According to DFT-r2SCAN, La3AuGa2 [P4/mmm, no. 123] (-0.75% biaxial strain in the (001) plane) has a V/N of 26.7 Å^3/atom.